Crystal, System, Method, Remark, Energy cost of deforming the surface to its adsorbed geometry [eV], ΔE_def of the adsorbate [eV], Interaction energy of the deformed adsorbate and surface [eV], Ec^nl contribution to E_ads [eV]
EtI adsorbed on amorphous SiO2 with 2.1 OSiMe3 and 2.1 OH per nm², "coverage 0.69 per nm², intact", r2SCAN+rVV10, "distant slab atoms move, so it may depend on the cell's size; one small patch, and a learned potential made the glass; the surface is metastable, as it has a lower form", 0.06, 0.00, -0.54, -0.33